Within RPBE//rev-vdW-DF2, CCHCCHCC(ads) → CCHCC(ads) + CHC(ads) on Ru(10-15) (remark: not checked against measurements) is found to have a surface reaction energy ΔE, each adsorbate in its own cell of -0.57 eV.

An O atom (neighbours Ga at 1.84 Å (which has 4 O), Zn at 1.94 Å (5 O), Zn at 2.31 Å (5 O), In at 2.34 Å (6 O)) in a-In–Ga–Zn–O with cation ratio In:Ga:Zn = 1:3:6 (pristine structure from quench run 1, 1 eV line broadening, absolute energy scale set by the measured peak of ZnO) was studied in LAK with a full core hole on r2SCAN geometries (remark: not checked against measurements; a learned potential made the glass), where its O K-edge XANES peak height (absolute cross section, peak 1 of 5) equals 0.97 Mb, its σ_abs at O K-edge peak 2 of 5 equals 0.85 Mb, its O K-edge absorption cross section at the 3rd of 5 peaks equals 0.66 Mb, its peak absorption cross section σ_peak at the oxygen K edge (4th peak out of 5) equals 0.64 Mb and its peak absorption cross section σ_peak at the oxygen K edge (5th peak out of 5) equals 0.47 Mb.

Mo_i migration in zirconium nitride ZrN (Fm-3m, #225) was studied in optB86b-vdW on r2SCAN geometries (remark: not checked against measurements), where its migration barrier in all three dimensions equals 1.46 eV and its dissolution energy of Mo at the rate-limiting saddle point (reference: bulk molybdenum) equals 11.10 eV.

Within RPBE//rev-vdW-DF2, the reaction Ir(EtCp)(cod)* → Ir(cyclo[C(CHCH3)CHCHCHCH])(cod)* + H* on Si-terminated IrSi(011) (axes b < a < c) (cod: 1,5-cyclooctadiene) (remark: this method puts whole depositions too far uphill) is found to have a surface reaction energy ΔE, each adsorbate in its own cell of -0.43 eV.

Within r2SCAN-D4//ωB97X-D3(BJ), the gas-phase dissociative ionization e⁻ + SiMe3(OtBu) → SiMe3 + OtBu⁺ (rearranged) + 2 e⁻ (remark: not checked against measurements) is found to have a thermochemical threshold E_th(0 K) of 10.66 eV.

Within LAK on r2SCAN geometries, an In atom (bonded to 6 O; to 5 O without the defect; 3.38 Å from the defect) at interstitial H (charge -1; as H on metal; nearest metals In at 1.7 Å, In at 1.9 Å, In at 2.7 Å, In at 2.8 Å and In at 3.4 Å) in amorphous oxide of In and Zn in the atomic ratio 1:1 (remark: such values missed their lab check, which had only other elements; a learned potential made the glass; usually not the lowest form at this charge) is found to have a C_Q(¹¹⁵In) of 305 MHz.

Vacancy-mediated migration of In in Al-Sc compound Al3Sc (Pm-3m, #221) (replacing aluminum, paired with a vacancy on the Al sublattice, rich limits from elemental solids or vacancy formation energy falling to zero, secondary compounds ignored) was studied in RPBE on r2SCAN geometries (remark: the same calculation in r2SCAN missed its lab check; diffusion in real samples may be far faster), where its activation energy of diffusion with equilibrium vacancies, Al-rich equals 2.16 eV and its activation energy of diffusion with equilibrium vacancies, Sc-rich equals 1.58 eV.

Within PBEsol on HSE06 geometries, the Va_N–C_Si complex in β-Si3N4 (charge 0, spin 1/2, on the N site with 3 Si at a mean 1.73 Å, about Cs symmetry, nucleus: Si with 4 N at 1.72 to 1.78 Å, 2.83 Å from the atom with the most spin, mean of 2 alike) is found to have a ∫(ρ↑ − ρ↓) dV over the atom's Voronoi cell of 0.014 electrons.

Within PBEsol ΔSCF on r2SCAN geometries, the Mg_Si defect in c-Si (charge -2, atom: Si with 3 Si at 2.32 Å and 1 Mg at 2.50 Å, 2.5 Å from the defect) (remark: such values missed their lab check; one k-point can split like atoms by about 0.3 eV; the frozen core may make Si's shifts 10 to 20% too large) is found to have a Si 2p XPS chemical shift relative to the defect-free host of -1.44 eV.

the Mg-Al compound MgAl2 (I41/amd, #141) (crystal structure from r2SCAN) was studied in DFT-HSE06, where its average Fermi velocity equals 13.3 ×10⁵ m/s.

Hf0.5Zr0.5O2:Sr (Pca2₁, 3.12% cation-site substitution, 1.56% of O sites vacant for charge balance) (one Zr16Hf15SrO63 quasi-random supercell as a single-domain (111) film, equibiaxial strain of +3%, Voigt axes set with 1 on the long axis and 3 on the polarization vector counted from the fluorite structure) was studied in DFT-PBEsol (remark: not checked against measurements; functionals disagree widely), where its e33 equals -1.48 C/m².

Within ωB97M-V//ωB97X-D3(BJ), gaseous NI2 (name: nitrogen diiodide) is found to have an anion relaxation energy, E(relaxed) − E(at neutral geometry), for an anion in loosely bound fragments of -0.29 eV.

Within r2SCAN ΔSCF, an In atom (with a share of the trapped electrons; neighbours O at 2.08, 2.13, 2.20 and 2.24 Å; nearest metal Zn at 2.85 Å; 2.09 Å from the defect) at an O vacancy (charge 0; the missing O was bonded to 3 In; nearest metals In at 2.0 Å, In at 2.1 Å, In at 2.3 Å, In at 2.9 Å and Zn at 3.2 Å) in a-In–Ga–Zn–O with cation ratio In:Ga:Zn = 10:1:1 (remark: not checked against measurements; a learned potential made the glass; it may ionize in a larger cell) is found to have an In 3d binding energy relative to the average for indium in the defect-free film of -0.16 eV.

H loss from cyclo[C(CHCH2)CHCHCHCH]* to the surface, giving cyclo[C(CHCH)CHCHCHCH]* + H*, on Co(0001) was studied in harmonic transition-state theory on r2SCAN+rVV10//rev-vdW-DF2 (remark: the same calculation in rev-vdW-DF2 missed its lab check on barriers), where its log10 of the forward rate coefficient in s⁻¹ at 200 °C equals 8.2, its log10 of the forward rate coefficient in s⁻¹ at 300 °C equals 9.0, its log10 of the forward rate coefficient in s⁻¹ at 400 °C equals 9.7 and its log10 of the reverse rate constant in s⁻¹ at 300 °C, per site at unit coverages equals 7.2.

Within LAK on r2SCAN geometries, an O atom (bonded to 1 In and 2 Ga; to 1 In, 2 Ga and 1 Zn without the defect; 3.32 Å from the defect) at an O vacancy (charge 0; the missing O was bonded to 1 In, 1 Ga and 2 Zn; nearest metals Zn at 1.8 Å, Ga at 1.9 Å, In at 2.0 Å, Zn at 2.5 Å and Zn at 3.7 Å) in amorphous InGaZnO4 (cooled at 270 K/ps) (remark: such values missed their lab check; a learned potential made the glass) is found to have an electric quadrupole coupling constant C_Q of the O-17 nucleus of 2.94 MHz.

The etch step (*Ge)2(*GeCl)SiCl + HCl(g) → (*Ge)(*GeCl)SiCl2 + *GeH (HCl breaking the Si-Ge back bond) on chlorine-passivated Si0.5Ge0.5(100)-2×1 surface with a single Cl bonded to every dimer atom (Si site, starting coordination 1 Cl (2.04 Å) + 3 Ge (2.38, 2.39, 2.46 Å), rupture of the 2.38 Å bond, lateral cell area 1.22 nm²) was studied in rev-vdW-DF2//r2SCAN+rVV10 (remark: not checked against measurements; one random arrangement of the alloy), where its energy change on adsorption of the intact reactant (negative if bound) equals -0.16 eV, its product energy relative to the separated reactants equals 0.29 eV and its ΔE_r for the best of the sites examined (separated reactants to product) equals 0.05 eV.